Simulation summary

Within RPBE, a single Sb adatom on the Cu(100) surface (remark: the same calculation in r2SCAN+rVV10 missed its lab check on barriers) is found to have an Ed (hopping, easiest direction) of 0.632 eV and an activation energy for adatom exchange with a surface atom of 0.830 eV.

a single Mo adatom on one layer of pseudomorphic Ag on Mo(110) was studied in PBEsol (remark: not checked against measurements; the clean slab's structure differs between functionals; the added element's arrangement is assumed), where its Ed (hopping, easiest direction) equals 0.266 eV.

Within RPBE, a single F adatom on the Ru(0001) surface (remark: the same calculation in r2SCAN+rVV10 missed its lab check on barriers) is found to have an Ed (hopping, easiest direction) of 0.070 eV.

Within r²SCAN+rVV10, a lone Cu adatom on the Sb-alloyed Co(0001) surface, with Sb in 25% of top-layer sites (remark: not checked against measurements; the added element's arrangement is assumed) is found to have an Ed (hopping, easiest direction) of 0.337 eV and an activation energy for adatom exchange with a surface atom of 0.933 eV.